Calculated properties

formula  symmetry  theory  result
C₁₃H₈BrN₃O  P1̄  r²SCAN+rVV10  E_above_hull 365 meV atom⁻¹; atomization energy per atom 5.24 eV per atom; mass density 1.80 g/cc
Sc₃Au₂Al₄  C2/m  r2SCAN meta-GGA  interband ε_2 at 3 eV 12; interband ε_2 at 5 eV 10
SiH₄Se  Amm2  r²SCAN+rVV10  energy separation between the two highest valence bands 1.35 eV
La₂TaVN₅  P2₁  r2SCAN meta-GGA  D(E_F) with spin-orbit interaction 0.09 per eV per atom; E_coh with spin-orbit coupling 6.34 eV per atom
Zr3Rh2Cu  P4/mmm  r2SCAN meta-GGA  ε′(633 nm) -9.1; imaginary part of the dielectric function at 633 nm 14
Ga₂VCl₈  C2/c  r²SCAN+U+rVV10  4s orbital population per Ga atom (occupied states) 0.9; band center ε_4s − E_VBM of occupied Ga states -9.30 eV; 4p orbital population per Ga atom (occupied states) 1.5; 3d orbital population per V atom (occupied states) 3.6; band center ε_3d − E_VBM of occupied V states -0.79 eV; 3p orbital population per Cl atom (occupied states) 5.4
AgNiF₃  R3̄  r²SCAN+U  first-neighbor distance r(Ni–F) 2.00 Å; first-neighbor distance r(Ag–F) 2.38 Å
Sr2MnPt7P3  I-4m2  r2SCAN meta-GGA  magnetic moment per atom 0.37 μB/atom
ScMg₃Au₂  Pmc2₁  r2SCAN meta-GGA  atomic volume 19.8 Å^3/atom
IrZnIn  Pmmm  r2SCAN meta-GGA  DOS at the Fermi level 0.27 per eV per atom
NaAgHfTe3  P21/m  r²SCAN+rVV10  4d orbital population per Ag atom (occupied states) 9.8; band center ε_4d − E_VBM of occupied Ag states -4.85 eV; 5d orbital population per Hf atom (occupied states) 2.8; 5s orbital population per Te atom (occupied states) 1.8; band center ε_5s − E_VBM of occupied Te states -11.31 eV; 5p orbital population per Te atom (occupied states) 4.6
VCrMnSi  F4̄3m  r2SCAN meta-GGA  ε′(633 nm) 22; imaginary part of the dielectric function at 633 nm 23